DFT results

| Compound | Symmetry | Case | Method | Remark | Result |
|---|---|---|---|---|---|
| Br1 Ni1 Te1 | R3m, rhombohedral | - | HSE06 | doubtful: it includes the strain energy of another functional's geometry | formation energy -0.3 eV per atom |
| Co2 Nb1 Zr2 | Immm, orthorhombic | - | HSE06 | - | volume 17 Å³ per atom |
| Sr4AuHg3 | Pmm2 | - | r²SCAN+rVV10 | - | calculated band gap 0.0 eV |
| Co2 Ga2 Ir1 Mn2 Pd1 | Pmmm, orthorhombic | - | BEEF-vdW | doubtful: it includes the strain energy of another functional's geometry | energy relative to the P-4m2 order 43.60 meV/atom |
| Cu2 Mn1 Ni5 | I4/mmm, tetragonal | - | r²SCAN | - | density of states within about 0.2 eV of the Fermi level 0.545 states/eV per atom; spin polarisation near the Fermi level -48.05 %; largest spin moment on one atom 3.520 μB |
| LiCa2AgCl6 | R3 | +2% biaxial strain in the (0001) plane | optPBE-vdW | - | hole mass (harmonic mean over directions) 3.278 m_e; energy relative to the unstrained cell 2.215 meV/atom; mean in-plane stress, positive in tension 0.792 GPa |
| Hf1 Mn1 Sb2 | P-3m1, trigonal | - | r²SCAN | - | bulk modulus 67 GPa |
| C1 Mg1 Se1 Sn1 | Aem2, orthorhombic | - | r²SCAN | - | volume 21 Å³ per atom |